Computed values

a-SiO2 surface at a coverage of 4.1 OH/nm², band of the Si-O stretch of O bonded to C and Si (mixed with the symmetric Si-O stretch of O bonded to two Si; O-C stretch of CH3 bonded to O; 2 modes per cell) at the reacting site after the step O-H* + Si(nPr)(OMe)3 → O-Si(OMe)3* + C3H8, slab model with a cell area of 1.5 nm²; DFT-PBEsol (remark: not checked against measurements; one small patch, and a learned potential made the glass; the product may have lower forms); out-of-plane IR intensity per cell 1.9 km/mol